- non-crystalline SiO₂ with 4.1 surface OH groups per square nanometer, reaction O-H* + Mo(cht)(CO)3 → O-Mo(CO)3(cht·H)* (Mo(cht)(CO)3 = tricarbonyl(cycloheptatriene)molybdenum) at a full inhibitor layer of acetic acid (bound by AcOH + OH* → C2H3O2* + H2O; 3.4 per nm²), less one molecule per cell,, 1.45 nm² supercell: r2SCAN+rVV10 (remark: one patch of a glass that a learned potential made; the slab has a lower form) reacting H-C distance at the transition state 1.37 Å, reacting Mo-O distance at the transition state 2.24 Å, reacting O-H distance at the transition state 1.21 Å, reacting Mo-C distance at the transition state 3.31 Å